DFT results

Q: What does ωB97M-V//ωB97X-D3(BJ) give for the gas-phase ion-pair formation e⁻ + SiI4 → SiI3⁺ + I⁻ + e⁻ (remark: not checked against measurements)?
A: The reaction threshold energy from thermochemistry at 0 K is 7.07 eV.

Task: estimate the PBE0-D3(BJ)//ωB97X-D3(BJ) result for electron-impact dissociative attachment of RuClBr gas forming RuCl and Br⁻ (remark: not checked against measurements).
Answer: reaction threshold energy from thermochemistry at 0 K 0.20 eV

Q: What does r2SCAN-D4//ωB97X-D3(BJ) give for the gas-phase EI fragmentation TiCl2(NH3) + e⁻ → [TiCl(NH3)]⁺ + Cl + 2e⁻ (remark: not checked against measurements)?
A: The reaction threshold energy from thermochemistry at 0 K is 11.06 eV.

Q: What does r2SCAN-D4//ωB97X-D3(BJ) give for the gas-phase ion-pair formation e⁻ + FeCpEt(CO) → FeEt(CO)⁺ (rearranged) + Cp⁻ + e⁻ (remark: not checked against measurements; a ground state's spin is unsure)?
A: The reaction threshold energy from thermochemistry at 0 K is 8.91 eV.

Task: estimate the ωB97M-V//ωB97X-D3(BJ) result for the gas-phase electron-impact dissociative ionization e + WCl4(OH) → WCl4⁺ + OH + 2e (remark: not checked against measurements).
Answer: reaction threshold energy from thermochemistry at 0 K 11.71 eV

Q: What does r2SCAN-D4//ωB97X-D3(BJ) give for the gas-phase dissociative ionization e⁻ + 4-NCC6H4NH2 → C7H4N⁺ (SMILES N#Cc1cc[c]cc1) + NH2 + 2 e⁻ (parent molecule: 4-aminobenzonitrile)?
A: The reaction threshold energy from thermochemistry at 0 K is 13.21 eV.

Task: estimate the B2GP-PLYP-D3(BJ)//ωB97X-D3(BJ) result for the gas-phase dissociative ionization e⁻ + InMe2(OAc) → InMe(OAc)⁺ + CH3 + 2 e⁻ (remark: not checked against measurements).
Answer: reaction threshold energy from thermochemistry at 0 K 9.19 eV

Q: What does PBE0-D3(BJ)//ωB97X-D3(BJ) give for the gas-phase dissociative ionization e⁻ + Ga(NEtMe)3 → Ga(NEtMe)2 + NEtMe⁺ (rearranged) + 2 e⁻ (remark: not checked against measurements)?
A: The reaction threshold energy from thermochemistry at 0 K is 8.24 eV.

Task: estimate the CCSD(T)//ωB97X-D3(BJ) result for the gas-phase dissociative ionization e⁻ + SiCpMe → SiMe + Cp⁺ + 2 e⁻ (remark: not checked against measurements).
Answer: reaction threshold energy from thermochemistry at 0 K 11.41 eV

Task: estimate the B2GP-PLYP-D3(BJ)//ωB97X-D3(BJ) result for the gas-phase DEA pathway of GaH(NH3) with GaH⁻ as the ionic fragment and NH3 as the neutral fragment (remark: not checked against measurements).
Answer: reaction threshold energy from thermochemistry at 0 K 0.33 eV

Task: estimate the ωB97M-V//ωB97X-D3(BJ) result for the gas-phase dissociative electron attachment e⁻ + SiMe2(OEt)2 → SiMe(OEt)2 + CH3⁻ (remark: not checked against measurements).
Answer: reaction threshold energy from thermochemistry at 0 K 4.10 eV

Q: What does ωB97M-V//ωB97X-D3(BJ) give for the gas-phase EI fragmentation SeO2Cl + e⁻ → [SeOCl]⁺ + O + 2e⁻ (remark: not checked against measurements)?
A: The reaction threshold energy from thermochemistry at 0 K is 11.85 eV.

Q: What does B2GP-PLYP-D3(BJ)//ωB97X-D3(BJ) give for the gas-phase ion-pair formation e⁻ + Hdmae → (CH3)2NCHCH2OH⁺ + H⁻ + e⁻ (parent molecule: 2-dimethylaminoethanol) (remark: not checked against measurements)?
A: The reaction threshold energy from thermochemistry at 0 K is 8.58 eV.

Task: estimate the r2SCAN-D4//ωB97X-D3(BJ) result for the gas-phase dissociative ionization e⁻ + GaCl(OEt) → Ga(OEt) + Cl⁺ + 2 e⁻ (remark: not checked against measurements).
Answer: reaction threshold energy from thermochemistry at 0 K 15.41 eV

Task: estimate the r2SCAN-D4//ωB97X-D3(BJ) result for the gas-phase dissociative ionization e⁻ + PGMEA → CH3OCH2CH(O)CH3 + CH3CO⁺ + 2 e⁻ (parent molecule: 1-methoxy-2-propyl acetate).
Answer: reaction threshold energy from thermochemistry at 0 K 11.09 eV

Q: What does B2GP-PLYP-D3(BJ)//ωB97X-D3(BJ) give for dissociative electron attachment to gas-phase Hf(NCO)4 forming NCO⁻ and Hf(NCO)3 (remark: not checked against measurements)?
A: The reaction threshold energy from thermochemistry at 0 K is 2.13 eV.